Compound	System	Method	Result
intermediate species in In–O bond rupture via HCl attack on InCl2(H2O)-OIn(OH)2(H2O) (a molecular model of In2O3) in aqueous medium	3 further explicit waters, etchant at 1 mol/L, its parts already together, a path on which the metal first binds the new group; at this point: with the bond whole and a new group other than water on the metal	B3LYP-D4/C-PCM	In-O bond distance (bond to the leaving group) 2.186 Å
first intermediate in the aqueous cleavage of the In-O bond of In(OH)2(H2O)-OSi(OH)3 (a cluster model of a silicate of In) by HF2⁻	3 further explicit waters, etchant at 1 mol/L, a path on which the metal first binds the new group; at this point: with the bond whole and a new group other than water on the metal	B3LYP-D4/C-PCM	In-O bond distance (bond to the leaving group) 2.133 Å; In-F bond length (entering group) 2.075 Å; bond angle between the newly attached and departing groups 170 °